DFT results

Task: estimate the r2SCAN+rVV10 result for potassium chloride (100) (Fm-3m) deposited on Sr3BiN(110) (Pm-3m).
Answer: work per unit area to separate the interface into two free surfaces 0.367 J/m2, closest atomic contact across the interface 2.88 angstrom and interfacial dipole -0.330 eV

Task: estimate the r2SCAN+rVV10 result for tungsten(100) (Im-3m) deposited on tantalum nitride (100) (Fm-3m).
Answer: work per unit area to separate the interface into two free surfaces 6.41 J/m2, closest atomic contact across the interface 2.14 angstrom and contact potential difference V_CPD 1.10 eV